Calculated properties

- ScB$_6$As$_7$ (space group R3): GW (G₀W₀@HSE06) calculated E$_{gap}$ 1.89 eV
- NiCo$_2$Ir$_2$ZnGa$_2$ (space group P4mm): PBEsol net magnetization 0.30 μB/atom
- Hf$_4$CoCu$_3$ (space group Pmm2): r2SCAN formation energy from the elements -0.18 eV per atom
- CaCu$_2$O$_3$ (space group Cmmm): rMGGAC DOS within ~0.2 eV of E$_F$ 0.321 states/eV per atom
- Lu$_3$Co$_2$Zn (space group P4/mmm): LDA+U DOS within ~0.2 eV of E$_F$ 0.691 states/eV per atom, largest atomic spin magnetic moment 0.003 μ_B
- CsSrH$_3$ (space group Pm-3m): LAK directional harmonic mean hole mass ⟨1/m$_h$*⟩⁻¹ 0.945 m0
- MoAg4 (space group I4/mmm): r2SCAN volume per atom 16.7 A^3/atom
- CuMoFe$_2$Pt$_4$ (space group P4/mmm), -0.75% biaxial strain in the (001) plane: PBEsol+DMFT max. long-lived d moment (PM state) 2.555 μ_B, largest instantaneous d-shell magnetic moment 2.791 μ_B